Computed values

compound & system & theory & remark & result \\
\hline
a-WO3 surface (4.1 OH nm⁻²) representing the native oxide of tungsten & Hf(NO3)4 adsorbed, A = 1.46 nm² per cell & ωB97M-V//r²SCAN+rVV10 & not checked against measurements; one patch of a glass that a learned potential made & adsorption energy for molecular (undissociated) adsorption, negative if favorable -1.46 eV \\
gas-phase dissociative electron attachment e⁻ + MoCl3(OMe) → MoCl2(OMe)⁻ + Cl & - & CCSD(T)//ωB97X-D3(BJ) & not checked against measurements & E_th (thermochemical, 0 K) 1.64 eV \\
clean (111) surface of copper & reaction Ta(NMe2)5 → Ta(NMe2)4* + NMe2* (Ta(NMe2)5 = pentakis(dimethylamido)tantalum) at a full inhibitor layer of acetylacetone (enol) (bound by Hacac → C5H7O2* + ½ H2; 2.7 per nm²), 1.48 nm² periodic slab, gas held at 10 Pa & transition-state theory on r²SCAN+rVV10 & not checked against measurements; a product has no bond to the surface, and might desorb; an unconfirmed saddle; the inhibitors move aside, over an unknown barrier; the product can fall back, so it assumes a further step that takes 1 s; with estimated vibrations & common logarithm of the net per-site reaction rate in s⁻¹ at 150 °C, competition from other reactions ignored -26.4; common logarithm of the net per-site reaction rate in s⁻¹ at 250 °C, competition from other reactions ignored -24.2; common logarithm of the net per-site reaction rate in s⁻¹ at 350 °C, competition from other reactions ignored -22.7 \\
an isolated pair of neutral Al and Ar atoms & lowest electronic state found, head-on collision, by centre-of-mass energy & scalar-relativistic MP2 & not checked against measurements; less sure, as one determinant describes the pair poorly & minimum internuclear distance at a collision energy of 3000 eV 0.2545 Å \\